DFT results

| formula | space group | method | net moment [μB per atom] |
|---|---|---|---|
| NaCa$_{4}$Ge$_{3}$ | I4/mcm | DFT (r2SCAN) | 0.02 |
| Li$_{6}$MgF$_{8}$ | Fm-3m | DFT (r2SCAN) | 0.00 |
| Na$_{2}$TcCl$_{6}$ | R-3 | r2SCAN+rVV10 | 0.00 |
| MgCoTe$_{2}$ | I-42d | r2SCAN+rVV10 | 0.00 |